- RbO4Cl in F-43m, ε_biax = +2.4% in the (001) plane: mBJ (remark: doubtful) hole conductivity effective mass (directional harmonic mean) 5.715 m_0
- In4TeSeS2 in P3m1: r2SCAN+D3(BJ)+SOC hole conductivity effective mass (directional harmonic mean) 0.283 m_0
- Ga3SeS2 in C2/m, ε_biax = -0.8% in the (010) plane: PBE+D3(BJ) hole conductivity effective mass (directional harmonic mean) 0.314 m_0, energy difference ΔE with respect to the unstrained lattice 0.662 meV atom⁻¹, average in-plane normal stress (+ tensile, − compressive) -0.595 GPa
- GeSi2 in I-4m2, +2% strain along the [001] axis, no transverse cell relaxation: DFT-PBE hole conductivity effective mass (directional harmonic mean) 0.157 m_0